Simulation summary

- hexagonal LaTlSSe (P-6m2, #187), on the lattice of YTlSSe: hybrid DFT (HSE06) calculated bandgap energy 2.0 eV
- tetragonal Ag5Al (P4/mmm, #123), +1.5% uniaxial strain along [100]: vdW-DF-C09 calculated bandgap energy 0.0 eV
- orthorhombic LuAlTa2O8 (Cmmm, #65): hybrid DFT (HSE06) calculated bandgap energy 4.1 eV
- tetragonal Pt5Au (P4/mmm, #123), at 15 GPa: DFT (LDA) calculated bandgap energy 0.0 eV
- trigonal BaSrCu2Ga2 (P-3m1, #164), on the lattice of BaSrPd2Ga2: hybrid DFT (HSE06) calculated bandgap energy 0.0 eV
- tetragonal W3Ta (P4/mmm, #123): hybrid DFT (HSE06) calculated bandgap energy 0.0 eV
- hexagonal ZrNi2Al (P63/mmc, #194): WC calculated bandgap energy 0.0 eV [measured: ZrNi2Al (Heusler, Fm-3m): band gap = 0 eV (a metal, no gap)]
- rhombohedral CaCd2ZnSe4 (R3m, #160), at 4 GPa: hybrid DFT (HSE06) calculated bandgap energy 1.9 eV
- trigonal PdAuNiSn2 (P3m1, #156), +0.5% biaxial strain in the (10-10) plane: BLYP calculated bandgap energy 0.0 eV
- LuCoPO (P4/nmm), +1.5% biaxial strain in the (001) plane, other dimensions held: rMS-RPBEl calculated bandgap energy 0.0 eV
- cubic Rb2ZrBr6 (Fm-3m, #225): hybrid DFT (HSE06) calculated bandgap energy 3.9 eV
- zinc-blende BeS, at 3 GPa: hybrid DFT (HSE06) calculated bandgap energy 4.1 eV [measured: BeS (F-43m) at ambient pressure: band gap = 5.5 eV]